Calculated properties

## (101) CaMgAg surface (Pnma)
r²SCAN+rVV10 results
workfunction: 3.1 eV

## BiNi2Te2 (P63/mmc)
r²SCAN+rVV10 results
G: 25 GPa
E-modulus: 64 GPa

## (02-21) CoAuSn₂ surface (P-3m1), non-spin-polarized
RPBE results
workfunction: 4.2 eV

## HgZn3Te4 (P-43m)
r²SCAN+rVV10 results
total magnetic moment per atom: 0.0 μB per atom